Calculations on AgAlGeSe2S2 (C2, #5) with SCAN0 yield a cell volume per atom of 23.4 Å³/atom.